[rSCAN] W3P2N (space group P-62c, hexagonal) (remark: doubtful: it includes the strain energy of another functional's geometry): energy of mixing from WN and WP in the P-6m2 structure = 260.7 meV/atom
[RPA@r2SCAN] W3PN2 (space group R32, rhombohedral) (remark: doubtful: it includes the strain energy of another functional's geometry): energy of mixing from WN and WP in the P-6m2 structure = 265.6 meV/atom